DFT results

We ran PBE+D3(BJ) on Ga3SeS2 (C2/m) and found that its formation enthalpy is -0.67 eV atom⁻¹. We ran SevenNet-0 (machine-learned potential) on monoclinic ZrO2 (P21/c) and found that its formation enthalpy is -3.38 eV atom⁻¹. Measurements on it find a formation enthalpy of -1094 kJ/mol (α, 298 K). When MoReS2Te2 (Cm) is calculated with PBE (remark: doubtful: it includes the strain energy of another functional's geometry), the formation enthalpy is -0.27 eV atom⁻¹. When ScGaAl2O6 (R3) is calculated with PBEsol, the formation enthalpy is -2.94 eV atom⁻¹. When Sn3RbCs2Br9 (P-3m1, no. 164) is calculated with SevenNet-0 (machine-learned potential), the formation enthalpy is -1.33 eV atom⁻¹. We ran PBEsol on AlFeMo (I4mm, no. 107) and found that its formation enthalpy is -0.24 eV atom⁻¹. When ScInO3 (R3c, no. 161) is calculated with r2SCAN, the formation enthalpy is -2.81 eV atom⁻¹. We ran PBEsol on ordered Hf0.5Zr0.5O2 (Pmmn, no. 59) (remark: doubtful: it includes the strain energy of another functional's geometry) and found that its formation enthalpy is -3.64 eV atom⁻¹. When a sheet of Sn2SSe (Amm2) (1 layer) is calculated with rev-vdW-DF2, the formation enthalpy is -0.38 eV atom⁻¹. When Ni6Pt3Fe2Mn (Pmm2, no. 25) is calculated with PET-OMat-S (machine-learned potential), the formation enthalpy is -0.20 eV atom⁻¹. When ZrTiO4 (P21) is calculated with LDA, the formation enthalpy is -3.62 eV atom⁻¹. When ZrTiO4 (Pbcn) is measured, the formation enthalpy is -2024.1 kJ/mol, or -3.4964 eV/atom (298 K). When Zn17LuY (R3m, no. 160) is calculated with PBEsol, the formation enthalpy is -0.24 eV atom⁻¹. When a sheet of Ga6Te2SeS3 is calculated with PBEsol (remark: doubtful: it includes the strain energy of another functional's geometry), the formation enthalpy is -0.48 eV atom⁻¹. We ran MACE-MPA-0 (machine-learned potential) on AlAgCo (P3m1, no. 156) and found that its formation enthalpy is 0.07 eV atom⁻¹. We ran PBEsol+D3 on Sr3LiAsO6 (R-3c, no. 167) (remark: doubtful: it includes the strain energy of another functional's geometry) and found that its formation enthalpy is -2.60 eV atom⁻¹. We ran PET-MAD-S 1.6 (machine-learned potential) on Ti2Zr2HfN5 (Immm, no. 71) and found that its formation enthalpy is -1.93 eV atom⁻¹.